According to r2SCAN+rVV10, tricarbonyl(cycloheptatriene)molybdenum adsorbed on a full inhibitor layer of butanal (bound by butanal → C4H7O* + ½ H2; 5.6 per nm²) on clean (100)-oriented TiN surface (1.78 nm² cell) (remark: not checked against measurements; its electronic state is in doubt) has an E_ads of the molecule (negative = bound) of -0.61 eV.
According to ωB97M-V//ωB97X-D3(BJ), the reaction SnH3Cl(g) + e⁻ → SnH3⁺(g) + Cl⁻(g) + e⁻ (remark: not checked against measurements) has a thermochemical threshold at 0 K of 7.94 eV.
At the r2SCAN+rVV10//rev-vdW-DF2 level, HCHO adsorbed on Ru(10-11) (remark: the same calculation in rev-vdW-DF2 missed its lab check on binding energies) shows a Gibbs adsorption energy within the harmonic approximation at 200 °C and 10 Pa of -0.96 eV, a Gibbs adsorption energy within the harmonic approximation at 300 °C and 10 Pa of -0.69 eV and a Gibbs adsorption energy within the harmonic approximation at 400 °C and 10 Pa of -0.43 eV.
According to DLPNO-CCSD(T)/CBS//B3LYP-D4 plus ωB97M-V/SMD solvation, the aqueous scission of the silicon–oxygen bond in Si(OH)3-OSi(OH)3 (a molecular model for SiO2) by HF in the presence of H3O⁺ (3 further explicit waters, etchant at 1 mol/L, its parts already together, associative path) (remark: this method missed its lab check; in ωB97M-V/SMD it lies below a neighboring minimum, so is no barrier from that side) has a ΔG(TS4) vs. separated reactants (Si–O cleavage, 25 °C) of 35.6 kJ/mol.
According to scalar-relativistic CCSD(T), a neutral Ru atom interacting with a neutral Au atom in vacuum (lowest electronic state found, head-on collision, by centre-of-mass energy) (remark: not checked against measurements) has a distance of closest approach at 1 eV of 1.992 Å, a distance of closest approach at 3 eV of 1.897 Å, a distance of closest approach at 10 eV of 1.709 Å, a distance of closest approach at 30 eV of 1.478 Å and a distance of closest approach at 100 eV of 1.209 Å.
At the BEEF-vdW on rescaled rev-vdW-DF2 geometries level, a single N dopant replacing a host atom 2.2 Å under the Ta(110) surface (N relaxes off the site) (remark: the same calculation in rev-vdW-DF2 missed its lab check on pure metals; metastable, as a structure with a displaced host atom lies over 1 eV lower) shows a reaction energy of N-for-Ta substitution by NH3 gas, with 3/2 H2(g) and solid Ta as by-products of 1.07 eV and a seg. energy (ref. like site at depth 4.6 Å, negative favors this site) of 0.05 eV.
At the r2SCAN level, a Vac_N center in wurtzite AlN (net spin 0 μB at charge +3 and 1 μB at charge +2) (remark: such barriers missed their lab check, and real ones can be far lower) shows a classical barrier for hole capture at charge state +2 (configuration-coordinate diagram) of 0.19 eV and a Marcus barrier for hole capture in charge state +2 of 0.19 eV.
According to LC-ωPBE-D3(BJ)/SMD//B3LYP-D4 with no outer waters, the reaction of [As(OH)3] with H4SiO4 in water to give [As(H3SiO4)(OH)2] and H2O (ligand, in any protonation state: silicate) (remark: not checked against measurements, and ωB97M-V/SMD's mean absolute error on binding constants is 8.1 log units) has a log10 equilibrium constant (25 °C) of -1.0.
At the B2GP-PLYP-D3(BJ)//ωB97X-D3(BJ) level, the gas-phase dissociative electron attachment e⁻ + SiCl(NMe2)3 → Si(NMe2)3 + Cl⁻ (remark: not checked against measurements) shows a thermochemical threshold at 0 K of 1.55 eV.
According to HSE06, H interstitial in amorphous In-Zn-O (In:Zn = 1:1) (162-atom sample no. 3, Fermi level at the conduction band minimum, against ½H2) (remark: a learned potential made the glass; the activation energy is too high, to judge by measurements) has a sum of the lowest formation energy and the long-range migration barrier, charge +1 of -0.23 eV.
According to DD-RSH-CAM, an As_i center in diamond cubic Si (remark: a lower state may be missing; this method missed its lab check) has a max. stable charge state q of 1 e and a lower limit of the stable charge states of -1 e.
At the r2SCAN+SOC + Boltzmann transport with a constant relaxation time level, rhombohedral Rh3Tl2S2 in R-3m (r2SCAN structure) (remark: the same calculation in r2SCAN missed its lab check on Hall coefficients for a constant mean free path) shows an ordinary Hall coefficient R0 at 295 K in a weak field parallel to a (negative for electron-like carriers) of 4.42 ×10⁻¹⁰ m³/C, an ordinary part of the weak-field Hall coefficient at 295 K for H//c (RH < 0 if electron-like) of 10.5 ×10⁻¹⁰ m³/C and an ordinary RH at 295 K (low-field limit, directional average, negative if electron-like) of 6.45 ×10⁻¹⁰ m³/C.
At the LAK on r2SCAN geometries level, an O atom (bonded to 3 In; to 3 In and 1 Ga without the defect; 3.32 Å from the defect) at an O vacancy holding one H (charge -1; as H on metal; the missing O was bonded to 3 In and 1 Ga; nearest metals Ga at 1.6 Å, In at 2.2 Å, In at 2.4 Å, In at 2.5 Å and Ga at 3.4 Å) in amorphous In-Ga-Zn oxide (In:Ga:Zn = 2:1:2) (remark: such values missed their lab check; a learned potential made the glass; it may ionize in a larger cell; metals trap two of the electrons, and in HSE06 such forms are almost never as stable as charge +1; includes a lasting rearrangement of the glass) shows a C_Q(¹⁷O) of 4.62 MHz.
At the r2SCAN level, an O atom (bonded to 2 In and 2 Zn; 3.39 Å from the defect) at interstitial H (charge +1; as a hydroxyl; nearest metals Ga at 2.5 Å, Ga at 2.6 Å, Zn at 2.6 Å, In at 2.7 Å and Ga at 2.9 Å) in low-density amorphous InGaZnO4 (5.24 g/cm³) (remark: such values missed their lab check; a learned potential made the glass) shows a C_Q(¹⁷O) of -1.46 MHz and an asymmetry parameter of the nuclear quadrupole interaction of 0.73.
At the rev-vdW-DF2 + harmonic transition-state theory level, B out-diffusion at the Mo(110) surface (1.8 B atoms/nm², from its most stable site 2.15 to 4.3 Å deep to that up to 2.15 Å deep) (remark: not checked against measurements) shows a rate constant at 200 °C expressed as log₁₀(k/s⁻¹) of 4.1, a rate constant at 300 °C expressed as log₁₀(k/s⁻¹) of 5.7 and a rate constant at 400 °C expressed as log₁₀(k/s⁻¹) of 6.9.
At the DD-r2SCAN level, Fe on Si's site in zinc-blende SiGe in F-43m (an ordered alloy, net spin 4 μB at charge 0 and 5 μB at charge -1) (remark: the spin is unsure) shows a ΔQ (0/-1) of 1.08 amu^½ Å and a largest single-atom relaxation between charge states 0 and -1 of 0.05 Å.
At the r2SCAN + one-dimensional multiphonon theory with HSE06 coupling level, an Au_i center in beta-Si3N4 in P63/m (net spin 1 μB at charge -2 and 0 μB at charge -3) (remark: one charge is never the lowest (negative U); the repulsion is overstated; depends on where the coupling is taken; such values missed their lab check badly, and real capture can be far faster) shows a direct MPE electron capture cross section at 300 K (initial charge -2) of 1.5e-20 cm².
At the DD-RSH-CAM level, an Al_i center in rutile MgF2 (remark: a lower state may be missing; the host's gap may be too wide; this method missed its lab check) shows a trap level Et − Ev (3+/+) of 9.89 eV and a trap depth Ec − Et (3+/+) of 4.31 eV.
According to PW6B95-D3(BJ)//ωB97X-D3(BJ), the gas-phase reaction of MoCl4 with Si2H6 giving the oxidative-addition product Mo(SiH3)2Cl4 (remark: the same calculation in ωB97M-V missed its lab check on transition metals' reaction enthalpies) has a molar reaction enthalpy ΔrH at T = 298 K of 92.0 kJ/mol.
At the PBEsol + Boltzmann transport with a constant relaxation time level, hexagonal Zr3Al3C5 in P63/mmc (r2SCAN structure) (remark: the same calculation in r2SCAN missed its lab check on Hall coefficients for a constant mean free path; so anisotropic that a polycrystal's value can lie far from the mean; numerically unsure, as it hardly conducts in one direction) shows an ordinary Hall coefficient R0 at 295 K in a weak field parallel to a (negative for electron-like carriers) of -6.53 ×10⁻¹⁰ m³/C, an ordinary part of the weak-field Hall coefficient at 295 K for H//c (RH < 0 if electron-like) of -5.14 ×10⁻¹⁰ m³/C and an ordinary RH at 295 K (low-field limit, directional average, negative if electron-like) of -6.06 ×10⁻¹⁰ m³/C.
According to rev-vdW-DF2, atomic Si adsorbed on Si-terminated TaSi2(10-12) has a shortest bond from adsorbate Si to surface Si of 2.33 Å and a minimum bond length from adsorbed-species silicon to surface tantalum of 2.86 Å.
According to DD-RSH-CAM, a F_i center in polar orthorhombic ZrO2 has a shortest F–Zr separation, defect charge -1 of 2.18 Å.
According to transition-state theory on optB88-vdW//r2SCAN+rVV10 (no better than guessing on published processes), the initial uptake of (2,4-dimethylpentadienyl)(ethylcyclopentadienyl)ruthenium after the inhibitor butanal (100 Pa; a full layer wherever it stays) on bare TiN(100) vs. a-SiO2, σ(OH) = 4.1 nm⁻² (precursor at 10 Pa) (remark: r2SCAN+rVV10 missed its lab check on sticking probabilities; first steps on ideal surfaces, not a film's selectivity; one patch of a glass that a learned potential made; the limits are for a further step that takes 1 s or no time; the slab has a lower form; this approach missed its lab check on selectivity; uptake on SiO2 is rough; uptake on TiN(100) may be too low) has a lower limit of log10 of the uptake rate on TiN(100) over that on SiO2 at 150 °C of -70.1 and a log10(r_TiN(100)/r_SiO2) upper bound (150 °C) of -65.8.
At the r2SCAN level, hexagonal Ti2PbC in P63/mmc (r2SCAN structure) shows a resistivity–mean free path product for transport along a, constant-λ approximation of 9.60 ×10⁻¹⁶ Ω m², a product of bulk resistivity and electron mean free path for current along c, with constant mean free path of 35.2 ×10⁻¹⁶ Ω m² and a ρ0λ from the directionally averaged conductivity in the constant-mean-free-path approximation of 12.7 ×10⁻¹⁶ Ω m².